{"compound": "O4 Ti1 V1", "space_group": "P2/c, #13", "method": "r2SCAN+U", "mass density [g/cm³]": 4.49}
{"compound": "Bi1 Nd2 O2", "space_group": "I4/mmm, #139", "method": "r2SCAN", "unscreened free-electron (Drude) plasma energy [eV]": 4.38, "lowest of the three principal unscreened plasma energies [eV]": 0.21, "lowest plasmon frequency [eV]": 2.15, "transparency bandwidth above the plasmon resonance [eV]": 0.47, "αs (opaque sample) [%]": 49, "luminous transmittance T_lum for a 10 nm thin film [%]": 94}
{"compound": "As3 Gd1 Zn3", "space_group": "P6_3/mmc, #194", "method": "r2SCAN shifted to the HSE06 gap", "computed optical absorption onset relative to Eg [eV]": 0.76, "lowest photon energy with direct absorption coefficient α_dir ≥ 10 μm⁻¹ [eV]": 1.96, "absorption coefficient at 589 nm from direct transitions [per μm]": 18, "theoretical maximum power conversion efficiency of a 0.5 μm thick solar cell from direct absorption [%]": 11.5}
{"compound": "Nb1 Se2 Te1", "space_group": "P2/m, #10", "method": "r2SCAN+rVV10", "wavelength of the reflectance dip [nm]": 410, "R_min at the reflectivity dip [%]": 29}
{"compound": "Ag1 Cl6 Na1 Zr1", "space_group": "P-31c, #163", "method": "r2SCAN with spin–orbit coupling", "valence-band spin-splitting energy [meV]": 0.00, "valence-band spin-splitting constant [eV Å]": 0.00, "energy separation of the spin-split conduction bands [meV]": 0.00, "spin-splitting strength α in the conduction band [eV Å]": 0.00}
{"compound": "CrNiPdPt", "space_group": "I-4m2", "method": "r2SCAN", "net magnetic moment μ [Bohr magnetons per atom]": 0.00}
{"compound": "Ca2Au3Ga4Bi", "space_group": "P-4m2", "method": "r2SCAN", "ε2 at 0.5 eV excluding the intraband (Drude) term": 75, "ε2 at 0.75 eV excluding the intraband (Drude) term": 68, "ε2 at 1 eV excluding the intraband (Drude) term": 41, "ε2 at 1.25 eV excluding the intraband (Drude) term": 30, "ε2 at 1.5 eV excluding the intraband (Drude) term": 23, "ε2 at 2 eV excluding the intraband (Drude) term": 17}
{"compound": "B2 Ru1 W2", "space_group": "Immm, #71", "method": "r2SCAN", "electric field gradient Vzz at W [×10²¹ V/m²]": -9.35, "W-site field-gradient asymmetry parameter": 0.02, "electric field gradient Vzz at Ru [×10²¹ V/m²]": 5.76, "Ru-site field-gradient asymmetry parameter": 0.22, "unsigned quadrupole coupling constant (QCC) of Ru [MHz]": 64.0, "highest NQR transition frequency for Ru [MHz]": 19.0}
{"compound": "La3CdAlS7", "space_group": "P63", "method": "r2SCAN", "electric field gradient Vzz at Al [×10²¹ V/m²]": -0.38, "Al-site field-gradient asymmetry parameter": 0.00, "unsigned quadrupole coupling constant (QCC) of Al [MHz]": 1.35, "highest NQR transition frequency for Al [MHz]": 0.404}
{"compound": "Ge3 La5 N1", "space_group": "I4/mcm, #140", "method": "HSE06", "computed VBM–CBM gap [eV]": 0.00}
{"compound": "Cu4 Ni1 Yb1", "space_group": "F-43m, #216", "method": "r2SCAN", "electric field gradient Vzz at Yb [×10²¹ V/m²]": 0.00, "electric field gradient Vzz at Ni [×10²¹ V/m²]": 0.00, "electric field gradient Vzz at Cu [×10²¹ V/m²]": -3.41, "Cu-site field-gradient asymmetry parameter": 0.00, "unsigned quadrupole coupling constant (QCC) of Cu [MHz]": 18.2, "highest NQR transition frequency for Cu [MHz]": 9.08}
{"compound": "Au5 Ba1", "space_group": "P6/mmm, #191", "method": "r2SCAN", "intraband plasma frequency [eV]": 5.55, "vF,rms [×10⁵ m/s]": 7.21, "product of electrical resistivity ρ and carrier mean free path λ [×10⁻¹⁶ Ω m²]": 13.5, "smallest intraband plasma frequency [eV]": 4.55, "maximum Drude plasma frequency [eV]": 7.15, "electrical resistivity times electron mean free path (ρ·λ) for transport along the best axis [×10⁻¹⁶ Ω m²]": 9.18}
{"compound": "FeCoRh4Ga2", "space_group": "P4/mmm", "method": "r2SCAN", "magnetization [T]": 0.78, "spin polarization P at the Fermi energy [%]": -13}
{"compound": "Ag1 Br8 K1 Y2", "space_group": "P2/m, #10", "method": "HSE06", "computed minimum direct energy gap [eV]": 3.83, "computed band gap including spin-orbit coupling [eV]": 3.77}
{"compound": "Ac1 Co1 Na1 O4", "space_group": "P2_1/m, #11", "method": "r2SCAN+U", "electron effective mass [mₑ]": 23.00}
{"compound": "As2 Nb1 O8 Rb1", "space_group": "C2/m, #12", "method": "r2SCAN", "elastic stiffness C11 [GPa]": 55.6, "elastic stiffness C12 [GPa]": 33.0, "elastic stiffness C13 [GPa]": 6.5, "elastic stiffness C22 [GPa]": 146, "elastic stiffness C23 [GPa]": 15.5, "elastic stiffness C33 [GPa]": 30.1}